Relaxed structures from a DFT study of Si on C's site at the Si core of the 90° Shockley partial in SiC (F-43m)

They can include metastable forms and reference structures, such as a clean host or a free molecule. Learned potentials proposed many of the starting structures, and made any amorphous part.

The defect in the dipole's cell (C287Si289), relaxed in r2SCAN:
576
Lattice="15.0888 -15.1411 0.0158 16.9147 15.1411 -0.0209 0 0 12.3218" pbc="T T T"
C 12.058 -10.418 0.01
C 17.402 -10.403 0.011
Si 19.155 -9.75 0.015
C 8.442 -7.894 0.013
C 19.14 -7.874 0.012
Si 10.241 -7.253 0.006
Si 15.608 -7.256 0.006
Si 20.906 -7.252 0.016
C 20.925 -5.379 0.013
Si 22.697 -4.782 0.024
Si 6.594 -4.712 0.007
Si 12.082 -4.715 0.005
Si 17.429 -4.735 0.002
C 22.75 -2.898 0.022
C 27.844 -2.913 0.003
C 12.177 -2.817 0.007
Si 14.022 -2.195 0.001
C 16.281 2.213 -0.006
C 27.272 2.156 0.001
Si 12.842 2.913 -0.004
C 18.155 4.732 -0.003
C 23.55 4.675 0.024
C 12.876 4.777 0.004
Si 19.951 5.349 0.001
Si 25.353 5.322 0
Si 9.348 5.408 -0.007
Si 14.636 5.385 0
C 19.964 7.247 -0.002
C 9.34 7.258 -0.001
C 14.638 7.261 0.003
Si 11.106 7.863 0.019
Si 16.401 7.889 -0.004
Si 21.753 7.877 0.003
C 11.08 9.724 0.046
C 16.36 9.775 -0.009
C 21.724 9.778 -0.009
Si 12.827 10.36 0.002
Si 18.123 10.405 -0.014
Si 10.936 0.515 0.068
Si 23.545 2.751 0.06
Si 24.52 -2.321 0.167
C 25.055 -0.498 0.601
Si 8.821 0.577 0.957
C 26.589 -0.492 1.311
C 13.06 -12.937 1.542
Si 14.823 -12.299 1.545
C 14.743 -10.409 1.547
C 20.046 -10.385 1.547
Si 16.511 -9.775 1.549
C 16.492 -7.887 1.547
Si 12.928 -7.257 1.547
Si 18.262 -7.254 1.549
C 12.963 -5.356 1.546
C 18.289 -5.371 1.545
C 7.537 -5.329 1.544
Si 20.063 -4.752 1.549
Si 9.357 -4.689 1.52
Si 14.768 -4.731 1.542
C 20.145 -2.868 1.538
C 3.802 -2.839 1.542
C 9.374 -2.765 1.484
C 14.877 -2.839 1.538
Si 5.578 -2.189 1.545
Si 16.695 -2.204 1.533
Si 11.299 -2.146 1.534
C 22.168 -0.382 1.485
C 5.299 -0.293 1.547
C 16.95 -0.319 1.51
Si 3.478 0.327 1.537
Si 18.766 0.309 1.489
Si 30.18 0.311 1.503
C 3.283 2.218 1.531
C 13.651 2.231 1.541
C 18.964 2.197 1.523
C 8.487 2.363 1.454
Si 26.271 2.723 1.548
Si 20.796 2.8 1.529
Si 5.014 2.881 1.527
Si 15.432 2.853 1.537
Si 10.228 2.987 1.522
C 15.499 4.741 1.54
C 20.846 4.702 1.539
C 26.245 4.66 1.536
C 10.233 4.826 1.54
Si 6.71 5.392 1.54
Si 12.002 5.402 1.544
Si 17.277 5.367 1.537
C 22.662 7.236 1.546
C 17.288 7.256 1.537
Si 13.752 7.883 1.545
Si 19.066 7.881 1.536
C 13.714 9.757 1.545
C 19.029 9.775 1.529
Si 15.463 10.398 1.532
Si 20.806 10.406 1.529
C 15.371 12.283 1.518
Si 17.11 12.929 1.515
C 16.899 14.82 1.506
Si 11.133 -9.809 1.551
C 11.13 -7.893 1.55
C 21.78 -7.888 1.555
Si 7.541 -7.253 1.554
Si 23.546 -7.286 1.555
C 23.54 -5.44 1.56
Si 25.289 -4.832 1.624
Si 21.92 -2.271 1.551
Si 26.963 -2.327 1.551
C 11.713 -0.275 1.562
Si 13.491 0.339 1.55
Si 22.653 5.317 1.563
C 11.993 7.26 1.556
C 25.26 -2.99 1.712
C 24.385 2.104 1.652
Si 23.918 0.232 1.864
C 29.279 -0.336 3.001
Si 21.339 0.267 3.015
Si 27.403 0.264 2.957
Si 14.464 12.918 3.049
C 15.728 -12.93 3.083
Si 17.481 -12.294 3.086
C 12.053 -10.426 3.087
C 17.404 -10.409 3.087
Si 13.837 -9.784 3.085
Si 19.159 -9.77 3.088
C 8.44 -7.897 3.095
C 13.823 -7.889 3.086
C 19.135 -7.895 3.087
Si 15.607 -7.258 3.085
Si 20.897 -7.275 3.09
Si 10.235 -7.241 3.089
C 15.641 -5.367 3.083
C 20.901 -5.417 3.088
C 10.251 -5.313 3.085
Si 22.666 -4.843 3.093
Si 6.601 -4.72 3.088
Si 12.074 -4.709 3.083
Si 17.428 -4.736 3.083
C 22.672 -3.018 3.087
C 27.847 -2.899 3.097
C 6.545 -2.821 3.081
C 12.157 -2.81 3.079
C 17.53 -2.848 3.076
Si 8.432 -2.337 3.081
Si 2.865 -2.21 3.079
Si 14.025 -2.189 3.077
Si 19.321 -2.223 3.075
C 2.64 -0.318 3.07
C 14.332 -0.309 3.071
C 19.545 -0.335 3.052
Si 8.487 -0.141 3.076
Si 0.834 0.319 3.061
Si 16.122 0.322 3.064
Si 6.121 0.435 3.072
Si 10.914 0.455 3.078
C 16.293 2.212 3.071
C 21.659 2.153 3.092
C 27.247 2.161 3.06
C 5.892 2.289 3.073
C 11.036 2.323 3.078
Si 18.09 2.838 3.068
Si 29.037 2.817 3.056
Si 7.64 2.884 3.075
Si 12.815 2.892 3.079
C 18.159 4.73 3.075
C 23.546 4.673 3.126
C 7.606 4.764 3.076
C 12.863 4.765 3.085
Si 19.953 5.346 3.079
Si 25.353 5.319 3.084
Si 9.352 5.414 3.081
Si 14.631 5.378 3.08
C 19.965 7.245 3.076
C 9.339 7.264 3.085
C 14.634 7.256 3.083
Si 11.11 7.858 3.102
Si 16.399 7.886 3.077
Si 21.754 7.873 3.082
C 11.089 9.708 3.128
C 16.358 9.772 3.073
C 21.727 9.776 3.071
Si 12.826 10.364 3.091
Si 18.121 10.403 3.068
C 18.023 12.292 3.057
Si 23.534 2.752 3.182
Si 24.353 -2.346 3.264
C 23.842 -0.513 3.728
C 22.303 -0.502 4.401
C 26.733 -0.38 4.541
C 13.044 -12.94 4.616
Si 14.815 -12.303 4.619
C 14.738 -10.412 4.625
C 20.047 -10.383 4.63
Si 11.151 -9.786 4.629
Si 16.508 -9.778 4.624
C 11.139 -7.88 4.628
C 16.489 -7.89 4.625
C 21.782 -7.884 4.629
Si 7.54 -7.252 4.639
Si 18.259 -7.258 4.624
Si 23.548 -7.277 4.643
Si 12.933 -7.25 4.625
C 12.965 -5.351 4.621
C 18.285 -5.378 4.623
C 23.542 -5.424 4.646
C 7.537 -5.329 4.634
Si 20.057 -4.766 4.623
Si 14.769 -4.729 4.622
C 20.132 -2.892 4.618
C 3.803 -2.84 4.62
C 14.876 -2.838 4.617
Si 21.903 -2.328 4.609
Si 26.958 -2.27 4.628
Si 5.579 -2.189 4.615
Si 16.692 -2.203 4.616
Si 11.3 -2.146 4.624
C 5.302 -0.293 4.599
C 11.717 -0.275 4.592
C 16.936 -0.318 4.614
Si 3.481 0.327 4.603
Si 13.495 0.338 4.598
Si 18.74 0.314 4.599
Si 30.153 0.308 4.559
C 3.285 2.219 4.609
C 13.652 2.23 4.614
C 18.95 2.202 4.613
Si 20.776 2.814 4.618
Si 26.342 2.803 4.633
Si 5.016 2.882 4.617
Si 15.434 2.853 4.612
Si 10.227 2.986 4.634
C 15.5 4.74 4.619
C 20.839 4.712 4.624
C 26.281 4.705 4.62
C 10.233 4.825 4.622
Si 22.646 5.329 4.647
Si 6.711 5.394 4.612
Si 12.002 5.401 4.629
Si 17.279 5.365 4.616
C 22.659 7.242 4.628
C 11.994 7.258 4.64
C 17.288 7.255 4.617
Si 13.753 7.88 4.625
Si 19.067 7.879 4.617
C 13.717 9.75 4.625
C 19.03 9.774 4.61
Si 15.462 10.399 4.612
Si 20.806 10.405 4.611
C 15.367 12.287 4.596
Si 17.107 12.929 4.593
C 16.885 14.821 4.565
Si 25.299 -4.821 4.683
Si 9.358 -4.689 4.651
C 25.275 -2.971 4.737
C 9.375 -2.764 4.678
C 24.559 2.139 4.737
C 8.486 2.363 4.697
Si 24.988 0.258 4.948
Si 8.822 0.577 5.192
Si 21.512 0.258 6.045
Si 19.332 -2.221 6.15
C 2.627 -0.314 6.137
C 19.632 -0.339 6.098
C 29.361 -0.339 6.116
Si 0.818 0.318 6.132
Si 16.092 0.325 6.149
Si 27.568 0.263 6.075
Si 10.937 0.515 6.084
C 21.691 2.154 6.134
Si 29.048 2.827 6.149
Si 18.123 10.405 6.15
C 18.025 12.295 6.138
Si 14.469 12.909 6.137
C 15.719 -12.93 6.157
Si 17.471 -12.291 6.16
C 12.058 -10.418 6.169
C 17.402 -10.403 6.162
Si 13.839 -9.78 6.167
Si 19.155 -9.75 6.161
C 8.442 -7.894 6.179
C 13.823 -7.884 6.167
C 19.14 -7.874 6.163
Si 10.241 -7.253 6.173
Si 15.608 -7.256 6.165
Si 20.906 -7.252 6.166
C 15.641 -5.364 6.163
C 20.925 -5.379 6.167
C 10.268 -5.345 6.171
Si 22.697 -4.782 6.183
Si 6.594 -4.712 6.17
Si 12.082 -4.715 6.162
Si 17.429 -4.735 6.162
C 22.75 -2.898 6.182
C 27.843 -2.913 6.164
C 6.514 -2.819 6.166
C 12.177 -2.817 6.152
C 17.533 -2.846 6.157
Si 2.868 -2.204 6.16
Si 8.308 -2.152 6.194
Si 14.022 -2.194 6.155
C 14.289 -0.309 6.154
Si 6.023 0.354 6.183
C 16.281 2.213 6.155
C 27.272 2.156 6.161
C 5.883 2.254 6.165
C 11.093 2.364 6.163
Si 18.082 2.841 6.152
Si 23.545 2.751 6.223
Si 12.842 2.913 6.161
Si 7.584 2.977 6.186
C 18.155 4.732 6.159
C 23.55 4.675 6.188
C 7.577 4.82 6.17
C 12.875 4.777 6.165
Si 19.951 5.349 6.162
Si 25.353 5.322 6.165
Si 9.348 5.408 6.167
Si 14.636 5.385 6.161
C 19.964 7.247 6.16
C 9.34 7.258 6.167
C 14.638 7.261 6.165
Si 11.106 7.863 6.183
Si 16.401 7.889 6.158
Si 21.753 7.877 6.165
C 11.08 9.723 6.208
C 16.36 9.775 6.153
C 21.724 9.778 6.155
Si 12.827 10.36 6.164
Si 24.52 -2.321 6.328
C 7.761 -0.31 6.368
C 25.056 -0.498 6.762
C 26.59 -0.491 7.471
C 22.17 -0.382 7.647
C 13.058 -12.937 7.7
Si 14.82 -12.298 7.702
C 14.743 -10.408 7.705
C 20.03 -10.361 7.699
Si 11.135 -9.81 7.713
Si 16.511 -9.774 7.705
C 11.132 -7.895 7.713
C 16.492 -7.887 7.705
C 21.771 -7.862 7.711
Si 12.929 -7.255 7.709
Si 18.262 -7.253 7.705
Si 23.544 -7.28 7.717
Si 7.543 -7.241 7.72
C 12.962 -5.351 7.707
C 18.29 -5.371 7.703
C 23.54 -5.435 7.722
C 7.545 -5.308 7.709
Si 20.064 -4.751 7.706
Si 9.363 -4.677 7.692
Si 14.768 -4.73 7.704
C 20.145 -2.868 7.698
C 3.804 -2.833 7.71
C 9.402 -2.75 7.665
C 14.871 -2.837 7.7
Si 21.921 -2.27 7.712
Si 26.963 -2.326 7.711
Si 16.691 -2.206 7.695
Si 5.574 -2.145 7.713
Si 11.297 -2.149 7.671
C 5.194 -0.276 7.717
C 11.616 -0.267 7.658
C 16.935 -0.32 7.68
Si 3.428 0.331 7.699
Si 13.443 0.342 7.678
Si 18.759 0.309 7.655
Si 30.178 0.31 7.659
C 3.256 2.226 7.688
C 13.646 2.226 7.699
C 18.962 2.197 7.685
C 8.441 2.359 7.723
Si 26.272 2.723 7.709
Si 20.796 2.801 7.691
Si 4.977 2.91 7.684
Si 10.206 2.928 7.705
Si 15.427 2.85 7.697
C 15.496 4.738 7.701
C 20.847 4.705 7.701
C 26.247 4.66 7.698
C 10.22 4.789 7.706
Si 22.655 5.322 7.726
Si 6.689 5.429 7.694
Si 11.99 5.384 7.706
Si 17.276 5.366 7.699
C 11.988 7.247 7.718
C 22.666 7.245 7.708
C 17.289 7.256 7.699
Si 13.748 7.876 7.706
Si 19.068 7.885 7.698
C 13.711 9.752 7.707
C 19.033 9.778 7.692
Si 15.46 10.396 7.693
Si 20.811 10.419 7.692
C 15.368 12.281 7.678
Si 17.107 12.928 7.675
C 16.895 14.821 7.657
Si 25.29 -4.831 7.786
C 24.386 2.105 7.814
C 25.261 -2.989 7.874
Si 8.148 0.539 7.942
Si 23.919 0.232 8.026
Si 27.404 0.264 9.118
C 15.714 -12.928 9.244
Si 17.463 -12.287 9.247
C 12.056 -10.427 9.248
C 17.396 -10.403 9.248
Si 13.838 -9.784 9.246
Si 19.148 -9.757 9.249
C 13.824 -7.888 9.247
C 19.131 -7.886 9.248
Si 15.609 -7.258 9.246
C 15.642 -5.367 9.244
C 20.899 -5.407 9.249
C 10.255 -5.314 9.246
Si 12.074 -4.701 9.244
Si 17.429 -4.738 9.243
Si 6.648 -4.643 9.249
C 22.673 -3.014 9.248
C 12.149 -2.794 9.24
C 17.529 -2.85 9.237
C 6.638 -2.665 9.242
Si 2.854 -2.203 9.24
Si 14.009 -2.19 9.238
Si 19.321 -2.225 9.236
Si 8.596 -2.12 9.242
C 2.593 -0.313 9.231
C 9.136 -0.292 9.238
C 14.256 -0.304 9.233
C 19.543 -0.337 9.213
C 29.281 -0.336 9.162
Si 0.81 0.319 9.222
Si 16.086 0.325 9.225
Si 21.338 0.268 9.176
Si 10.859 0.368 9.238
Si 6.042 0.517 9.233
C 11.022 2.248 9.239
C 16.285 2.212 9.232
C 27.248 2.161 9.221
C 5.825 2.372 9.234
Si 18.087 2.839 9.229
Si 29.038 2.816 9.216
Si 12.796 2.862 9.24
Si 7.562 3.016 9.236
C 12.849 4.741 9.246
C 18.16 4.733 9.236
C 7.574 4.85 9.237
Si 25.354 5.321 9.245
Si 9.347 5.416 9.242
Si 14.621 5.366 9.241
Si 19.957 5.354 9.24
C 14.629 7.247 9.244
C 9.34 7.266 9.246
C 19.976 7.26 9.237
Si 16.395 7.882 9.238
Si 21.771 7.899 9.243
C 16.356 9.768 9.234
C 21.759 9.824 9.232
Si 18.119 10.402 9.229
C 18.017 12.29 9.218
Si 14.463 12.917 9.21
C 8.443 -7.892 9.256
Si 20.89 -7.26 9.251
Si 10.238 -7.24 9.25
Si 22.666 -4.838 9.254
C 27.846 -2.9 9.258
C 21.659 2.154 9.253
Si 23.535 2.754 9.343
C 23.547 4.676 9.287
Si 11.109 7.856 9.263
C 11.09 9.707 9.289
Si 12.826 10.363 9.252
Si 24.354 -2.344 9.425
C 23.843 -0.512 9.889
Si 8.153 0.54 10.536
C 22.304 -0.501 10.562
C 26.735 -0.379 10.703
C 5.195 -0.276 10.749
Si 30.151 0.308 10.725
C 16.88 14.822 10.735
C 13.042 -12.94 10.78
Si 14.813 -12.302 10.784
C 14.738 -10.412 10.789
C 20.031 -10.359 10.8
Si 11.153 -9.787 10.789
Si 16.508 -9.777 10.79
C 11.142 -7.881 10.787
C 16.49 -7.89 10.789
C 21.773 -7.858 10.794
Si 18.259 -7.258 10.79
Si 23.545 -7.271 10.802
Si 7.543 -7.241 10.795
Si 12.934 -7.248 10.786
C 18.286 -5.378 10.786
C 23.542 -5.419 10.806
C 7.546 -5.309 10.791
C 12.965 -5.347 10.782
Si 20.057 -4.765 10.788
Si 25.299 -4.819 10.843
Si 9.363 -4.677 10.801
Si 14.769 -4.728 10.782
C 20.132 -2.892 10.78
C 3.805 -2.833 10.774
C 9.403 -2.75 10.819
C 14.871 -2.836 10.777
Si 21.903 -2.327 10.77
Si 26.958 -2.27 10.789
Si 16.688 -2.205 10.775
Si 5.574 -2.145 10.768
Si 11.298 -2.149 10.81
C 11.619 -0.267 10.817
C 16.92 -0.318 10.767
Si 3.431 0.332 10.762
Si 13.446 0.342 10.792
Si 18.733 0.314 10.755
C 3.257 2.226 10.774
C 13.647 2.226 10.778
C 18.947 2.203 10.773
C 8.441 2.36 10.751
Si 15.429 2.85 10.774
Si 20.775 2.816 10.778
Si 26.343 2.803 10.794
Si 4.978 2.911 10.783
Si 10.206 2.928 10.772
C 15.497 4.738 10.779
C 20.84 4.716 10.784
C 26.283 4.705 10.779
C 10.22 4.788 10.777
Si 22.648 5.334 10.806
Si 6.69 5.432 10.779
Si 11.99 5.383 10.789
Si 17.277 5.365 10.777
C 11.989 7.246 10.799
C 17.289 7.255 10.777
C 22.663 7.252 10.788
Si 13.749 7.873 10.786
Si 19.069 7.883 10.777
C 13.714 9.745 10.785
C 19.034 9.777 10.769
Si 15.459 10.397 10.772
Si 20.812 10.418 10.769
C 15.364 12.285 10.757
Si 17.103 12.929 10.754
C 25.276 -2.969 10.898
C 24.56 2.139 10.898
Si 24.989 0.259 11.11
C 7.758 -0.311 12.106
Si 21.512 0.258 12.203
Si 27.568 0.263 12.238
C 15.719 -12.93 12.326
Si 17.47 -12.291 12.331
Si 13.839 -9.78 12.33
C 13.823 -7.884 12.328
C 15.641 -5.364 12.324
C 10.268 -5.345 12.323
C 6.514 -2.819 12.318
C 17.533 -2.846 12.316
Si 2.868 -2.204 12.317
Si 8.308 -2.153 12.289
Si 19.332 -2.221 12.31
C 2.627 -0.314 12.318
C 14.288 -0.309 12.318
C 19.631 -0.339 12.254
C 29.361 -0.339 12.282
Si 0.818 0.318 12.306
Si 16.092 0.325 12.308
Si 6.021 0.354 12.286
C 21.691 2.154 12.294
C 5.883 2.254 12.303
C 11.094 2.365 12.314
Si 18.082 2.841 12.312
Si 29.048 2.827 12.312
Si 7.584 2.977 12.287
C 7.576 4.821 12.304
C 18.025 12.295 12.296
Si 14.469 12.909 12.299
